{"compound": "Be/InGaP2 (110)", "method": "r2SCAN meta-GGA", "interfacial energy [J m⁻²]": 1.60}
{"compound": "OsO2/β-Ga2O3 (100)", "method": "r2SCAN meta-GGA", "interfacial energy [J m⁻²]": 0.69}